Simulation summary

Crystal; Space group; Case; Functional; Closest H-Ru contact [angstrom]
Ru (elemental ruthenium); P6₃/mmc; substitutional-interstitial Al-H pair (Al on the Ru site), cell with 96 lattice sites, defect–defect distance 3.54 Å, 2 bridging host atoms, H 6-fold coordinated to Ru; r2SCAN; 1.91